Nb₆MoMn (Cmmm, #65) | DFT (r2SCAN) | calculated VBM–CBM gap 0.00 eV
Ti4RuAg (P4/mmm), (110) surface, 4.2 Å film | hybrid DFT (HSE06) | calculated VBM–CBM gap 0.00 eV
Y₆GaTe₅ (C2/m, #12), (010) slab, d_slab = 19.2 Å | hybrid DFT (HSE06) | calculated VBM–CBM gap 0.00 eV
RhPt₃ (I4/mmm, #139) | hybrid DFT (HSE06) | calculated VBM–CBM gap 0.00 eV
GdPd2In (Fm-3m), (110) surface, 7.1 Å film | HISS | calculated VBM–CBM gap 0.00 eV
WSi₂C₃ (Imm2, #44) | HISS | calculated VBM–CBM gap 0.00 eV
CrPdP (P-62m) | HISS | calculated VBM–CBM gap 0.00 eV
Cs₃Rb₂CuBiSb (R3m, #160) | PBE0 | calculated VBM–CBM gap 1.85 eV
Nb₅In (P4/mmm, #123), (101) slab, d_slab = 9.6 Å | DFT-LDA | calculated VBM–CBM gap 0.00 eV
Ga₂PAs, (110)-oriented film, thickness ≈ 10 Å | DFT-LDA | calculated VBM–CBM gap 0.55 eV
W4Rh5Zn (P4/mmm), (101) surface, 10.9 Å film | hybrid DFT (HSE06) | calculated VBM–CBM gap 0.00 eV
CsSr₂SbO₅ (Immm, #71) | DFT (PBEsol) | calculated VBM–CBM gap 2.48 eV
Lu₃NiPd₂Pb₃ (P6̄, #174) | hybrid DFT (HSE06) | calculated VBM–CBM gap 0.00 eV
ScCr2Te4 (C2/m), (110) surface, 11.3 Å film | HSE12s | calculated VBM–CBM gap 0.00 eV
AgSbS₂ (Pnma, #62), (100) slab, d_slab = 12.4 Å | hybrid DFT (HSE06) | calculated VBM–CBM gap 1.32 eV; vs experimental value: bulk AgSbS2 (phase not stated): band gap = 1.72 eV
Tl₂HSBr, (100)-oriented film, about 12 Å thick, orientation given in the ordered crystal's axes, with cesium in place of the outermost thallium | HSEsol | calculated VBM–CBM gap 2.63 eV
Sn5Te6 (C2/m), (110) surface, 18.6 Å film | HSEsol | calculated VBM–CBM gap 0.00 eV
SnPt₃S₄Se₄ (Cm, #8) | TASK | calculated VBM–CBM gap 0.58 eV
SrBeSbH (P3m1, #156), (112̄0) slab, d_slab = 8.4 Å | hybrid DFT (HSE06) | calculated VBM–CBM gap 1.83 eV
HfPo (P63/mmc), (10-10) surface, 9.6 Å film | r2SCAN+SOC | calculated VBM–CBM gap 0.00 eV
BaAu₃Si (I4mm, #107), (100) slab, d_slab = 9.3 Å | hybrid DFT (HSE06) | calculated VBM–CBM gap 0.00 eV
CaZnPH (R3̄m, #166), (112̄0) slab, d_slab = 9.9 Å | hybrid DFT (HSE06) | calculated VBM–CBM gap 1.87 eV
LaIr2Ga2 (P4/nmm), (100) surface, 8.5 Å film | r2SCAN+rVV10 | calculated VBM–CBM gap 0.00 eV
Cs₂AcYTe₄ (Imm2, #44) | DFT (r2SCAN) | calculated VBM–CBM gap 1.96 eV